DFT results

According to LAK on r2SCAN geometries, an O vacancy (charge +1; the missing O was bonded to 1 In, 1 Ga and 1 Zn; nearest metals Zn at 1.9 Å, Ga at 2.0 Å, In at 2.6 Å, Ga at 2.6 Å and In at 2.9 Å) in InGaZnO4 (amorphous) (remark: not checked against measurements; a learned potential made the glass; it may ionize in a larger cell; this form is never the stable one in HSE06) has an rms width of the whole ESR spectrum from In, Ga and H hyperfine coupling of 88.8 mT, a standard deviation of the complete electron paramagnetic resonance line shape from hyperfine coupling to all indium, gallium and hydrogen nuclei but the single largest contributor of 19.7 mT and an effective fraction of the ~170-atom cell over which the spin is delocalised (participation ratio) of 0.039.